{"compound": "VOF3", "space_group": "P21/c", "system": "electrons", "method": "r2SCAN with spin–orbit coupling", "remark": "The electrons are so heavy that they may hop rather than move in bands, which the calculation assumes", "Seebeck coefficient (1e+18 cm⁻³ doping, 300 K) [μV K⁻¹]": -801, "Seebeck coefficient (1e+19 cm⁻³ doping, 300 K) [μV K⁻¹]": -602, "Seebeck coefficient (1e+20 cm⁻³ doping, 300 K) [μV K⁻¹]": -404, "Seebeck coefficient (1e+21 cm⁻³ doping, 300 K) [μV K⁻¹]": -205}
{"compound": "In₂Se₃ (diindium triselenide)", "space_group": "I4₁md", "method": "r2SCAN and r2SCAN+rVV10", "refractive index for light polarized perpendicular to the c axis": 2.316, "refractive index for light polarized along the c axis": 2.247}
{"compound": "Y₂SrGeN₄", "space_group": "Cmcm", "system": "free carriers (electrons)", "method": "r2SCAN with spin–orbit coupling", "peak thermoelectric power factor per relaxation time at 300 K [×10¹⁰ W/(m K² s)]": 4.5, "peak thermoelectric power factor per relaxation time at 600 K [×10¹⁰ W/(m K² s)]": 14, "peak thermoelectric power factor per relaxation time at 900 K [×10¹⁰ W/(m K² s)]": 27}
{"compound": "Sc₇CoCl₁₂", "space_group": "R-3", "method": "r2SCAN with spin–orbit coupling", "remark": "The undoped crystal's own electrons and holes change the coefficient by 10 μV/K or more up to 10¹⁹ per cm³ at 300 K, up to 10²¹ at 600 K and up to 10²¹ at 900 K, and the second set's often at heavier doping and lower temperature too. Those values hang on the gap, and on giving electrons and holes the same relaxation time. r2SCAN usually makes a gap too narrow. HSE06 gives these bands a gap of 0.65 eV", "undoped conductivity σ divided by scattering time τ at 300 K [×10¹⁸ per Ω m s]": 0.11, "undoped conductivity σ divided by scattering time τ at 600 K [×10¹⁸ per Ω m s]": 1.2, "undoped conductivity σ divided by scattering time τ at 900 K [×10¹⁸ per Ω m s]": 2.7}
{"compound": "VInMg₂O₆", "space_group": "R3", "method": "r²SCAN", "maximum longitudinal piezoelectric modulus e [C m⁻²]": 2.32, "max. longitudinal piezo coefficient d [pC/N]": 17.6, "maximum shear piezoelectric charge constant [pC/N]": 34.1, "absolute hydrostatic piezoelectric constant dh [pC/N]": 7.0, "maximum longitudinal piezoelectric voltage coefficient [mV m/N]": 81.4, "maximum thickness-mode electromechanical coupling coefficient k_t² [%]": 11.7}
{"compound": "cubic thulia", "method": "r²SCAN", "electronic dielectric constant": 3.71, "phonon contribution to the static permittivity": 8.49, "index of refraction (n)": 1.93, "refractive index anisotropy (Δn)": 0.000, "reflectivity below the band gap": 0.100, "αel [Å³ per formula unit]": 7.93, "expt.": "refractive index 1.951 (C, at 589 nm)"}
{"compound": "ZnSnAsP", "space_group": "Cc", "method": "r²SCAN", "maximum longitudinal piezoelectric modulus e [C m⁻²]": 0.12, "max. longitudinal piezo coefficient d [pC/N]": 1.0, "maximum shear piezoelectric charge constant [pC/N]": 1.4, "absolute hydrostatic piezoelectric constant dh [pC/N]": 0.7, "maximum longitudinal piezoelectric voltage coefficient [mV m/N]": 7.9, "maximum thickness-mode electromechanical coupling coefficient k_t² [%]": 0.1}
{"compound": "CeAsO₄F", "space_group": "Pnma", "method": "r²SCAN", "highest polar longitudinal optical phonon frequency [1/cm]": 936}